Calculated properties

freestanding HfO2 membrane with (011) faces and 8 cation layers, derived from the monoclinic P21/c polymorph, 3 O_ads (peroxide)/37 Å² on each face by r²SCAN+rVV10 (remark: not checked against measurements) → mean bond distance from O to its 3 nearest-neighbor cations at the surface where the vacuum level is higher 2.08 Å, average Bader charge of O bonded to 3 cations at the surface with the higher vacuum level -1.30 e, mean bond length of peroxide O bound to 1 cation (at the face with the higher vacuum level) 2.02 Å, mean Bader charge of peroxide O bound to 1 cation (at the face with the higher vacuum level) -0.53 e, mean bond length of peroxide O bound to 2 cations (at the face with the higher vacuum level) 2.14 Å, mean Bader charge of peroxide O bound to 2 cations (at the face with the higher vacuum level) -0.65 e
freestanding ZrO2 membrane with (110) faces and 8 cation layers, derived from the monoclinic P21/c polymorph, H2O uptake: 2 per 39 Å² per face by r²SCAN+rVV10 (remark: not checked against measurements) → mean bond length of surface oxygen with 3 cation neighbours 2.11 Å, average q_Bader of surface O bound to 3 cations -1.31 e, mean metal–ligand bond length of surface OH species attached to 1 metal centre 2.10 Å, avg. OH Bader charge (at the surface, bound to 1 cation) -0.71 e, avg. M–OH bond length (surface OH, bound to 2 cations) 2.20 Å, average Bader charge per surface OH group with 2 cation neighbors -0.71 e
a free-standing (111) film of 5 cation layers cut from polar orthorhombic (Pca21) Hf0.5Zr0.5O2, polar axis c, Hf and Zr in alternate planes, with 4 H2O taken up on each face and 1 × (H⁺ taken off on the positive face and H⁺ added on the negative face) per 45 Å² cell by r²SCAN+rVV10 (remark: not checked against measurements) → average bond length of 3-fold coordinated O at the positive polar surface 2.13 Å, average Bader charge of 3-fold coordinated O on the positive polar surface -1.31 e, average bond length of 4-fold coordinated O at the positive polar surface 2.19 Å, average Bader charge of 4-fold coordinated O on the positive polar surface -1.34 e, d_avg(OH–cation) for 1-coordinate OH at the positive polar surface 2.16 Å, average Bader charge qB of OH attached to 1 cation on the positively polarised face -0.71 e